Simulation summary

Crystal; Symmetry; System; Method; Remark; Result
amorphous In-Ga-Zn-O (In:Ga:Zn = 1:1:2); -; "Zn atom (bonded to 4 O; 2.98 Å from the defect) at an O vacancy holding two H (charge +2; as one H on metal and a hydroxyl; the missing O was bonded to 1 In, 1 Ga and 2 Zn; nearest metals Zn at 2.0 Å, Zn at 2.0 Å, In at 2.2 Å, Ga at 2.4 Å and Zn at 3.4 Å)"; HSE06 on r2SCAN geometries; "such values missed their lab check; a learned potential made the glass"; quadrupole coupling C_Q of ⁶⁷Zn -18.5 MHz
As1 Ga1; -; defect pair of Te on the As site and the Ga vacancy (Te_As–V_Ga), charge -1, spin 1/2, about Cs symmetry, nucleus: Te with 3 Ga at 2.63 to 2.65 Å, part of the defect, 3.71 Å from the atom with the most spin; DD-PBE0 on HSE06 geometries; sensitive to the k-mesh; net spin on the atom (in its Voronoi cell) 0.009 electrons
α-Ga2O3 (R-3c) with F on 1.04% of the O sites (6.5×10²⁰ cm⁻³); -; periodic array of neutral dopants, at the undoped r2SCAN lattice, no spin-orbit coupling; TASK on r2SCAN geometries; not checked against measurements; Fermi level above the conduction band edge (undoped host with as many electrons in jellium) 0.825 eV
hexagonal B2 Zr1; P6/mmm; Ga diffusion via vacancies, substitutional on the Zr site, paired with a Zr vacancy, chemical potentials limited by the elemental phases or spontaneous vacancy formation, competing compounds neglected; RPBE on r2SCAN geometries; "the same calculation in r2SCAN missed its lab check; may not be converged with the cell's size; diffusion in real samples may be far faster"; "activation energy of diffusion with equilibrium vacancies (Zr-rich) 9.20 eV; activation energy of diffusion with equilibrium vacancies (B-rich) 6.22 eV"